Simulation summary

amorphous Ga-Zn-O with Ga:Zn = 2:1, Ga atom (bonded to 4 O; 2.75 Å from the defect) at interstitial H (charge +1; as a hydroxyl; nearest metals Zn at 2.3 Å, Ga at 2.4 Å, Zn at 2.5 Å, Ga at 2.7 Å and Ga at 3.2 Å)
functional: r2SCAN meta-GGA
remark: such values missed their lab check; a learned potential made the glass; includes a lasting rearrangement of the glass
⁷¹Ga C_Q: -17.3 MHz
electric field gradient asymmetry parameter: 0.62

amorphous Ga-Zn-O with Ga:Zn = 5:1, Ga atom (bonded to 4 O; 2.64 Å from the defect) at interstitial H (charge -1; as a hydroxyl; nearest metals Ga at 2.4 Å, Ga at 2.6 Å, Zn at 2.7 Å, Ga at 3.0 Å and Ga at 3.2 Å)
functional: HSE06 on r2SCAN geometries
remark: such values missed their lab check; a learned potential made the glass; metals trap two of the electrons; includes a lasting rearrangement of the glass; the sign means little, as η is near 1
⁷¹Ga C_Q: -12.3 MHz